Calculated properties

r2SCAN predicts that Cu2AgZn2Ga2 in C2/m has an unscreened Drude plasma energy of 7.85 eV, a minimum unscreened plasma energy over polarizations of 5.88 eV, a ħω of the lowest plasmon of 12.18 eV, a −ε1/ε2 at 633 nm of 1.1, an absorptance averaged over the solar spectrum in the opaque limit of 21 % and a fraction of daylight transmitted by a 10-nm-thick film of 21 %.
r2SCAN predicts that Ni₃InSnS₂ in R3̄m has a modulus of elasticity in shear of 37.0 GPa, a tensile modulus of 96.2 GPa, a Poisson's ratio of 0.30, a crystallographic density Dx of 6.93 g/cc, a B of 80.4 GPa and an AU of 0.28.
r2SCAN gives RhPdSn in Pnma a Vzz(Rh) of 3.29 ×10²¹ V/m², a η of the EFG at Rh of 0.02, a Vzz(Pd) of -4.25 ×10²¹ V/m², a η of the EFG at Pd of 0.51, a magnitude of e²qQ/h at the Pd site of 67.8 MHz and a max. NQR freq. (Pd) of 19.4 MHz.
r2SCAN gives ScZrZn₆ in Amm2 a worst-axis ρ0λ of 20.9 ×10⁻¹⁶ Ω m².